Calculated properties

At the r2SCAN+rVV10 level, Cu4(SO4)Se in P21/m shows a ΔEf of -0.77 eV/atom.
As measured, WO2 (P21/c) has a formation enthalpy of -589.9 kJ/mol (298 K). According to rev-vdW-DF2, WO₂ in P6₃/mmc, hexagonal has a ΔEf of -2.05 eV/atom.
At the r²SCAN level, MgFe₂Ir₄Al in P4/mmm, tetragonal shows a ΔEf of -0.49 eV/atom.
In the lab, WO3 (yellow, P21/c) shows a formation enthalpy of -840 kJ/mol (298 K). At the r2SCAN+rVV10 level, α-WO₃ in P4/ncc, tetragonal shows a ΔEf of -2.33 eV/atom.